* interstitial H near the β-Ga2O3(010)/a-SiO2 interface, 0.6 Å into the amorphous SiO2 from interface 2, bonded to 1 O at charge +1, bonded to 1 Ga at charge -1: DFT-r2SCAN (remark: one site in one model; one charge is only metastable; the same calculation in HSE06 missed its lab check) transition level above valence band of β-Ga2O3 (+1/0) 4.98 eV, transition level above valence band of β-Ga2O3 (+1/-1) 3.05 eV